Computed values

Task: estimate the r²SCAN shifted to the HSE06 gap result for Ag2CuAsS4 [I-4].
Answer: no(589 nm) 3.72 and c-axis refractive index at 589 nm 3.84

Task: estimate the r²SCAN+rVV10 shifted to the HSE06 gap result for Sr2LaPaP4 [P2/m].
Answer: c-axis refractive index at 589 nm 3.17, b-axis refractive index at 589 nm 3.52 and n(589 nm) for E ⊥ bc 3.93

Q: What does r²SCAN+rVV10 shifted to the HSE06 gap give for C9H7IN2O [P-1]?
A: The principal refractive index at 589 nm (44° from b) is 1.57, the real part of the refractive index at 589 nm with the electric field 54° off the a axis is 2.02 and the refractive index n for 589 nm light polarised at 37° to the c axis is 2.13.

Q: What does r²SCAN+rVV10 shifted to the HSE06 gap give for C6H10N3O11P2Tb [C2/c]?
A: The b-axis refractive index at 589 nm is 1.61, the refractive index n for 589 nm light polarised at 11° to the c axis is 1.64 and the real part of the refractive index at 589 nm with the electric field 29° off the a axis is 1.72.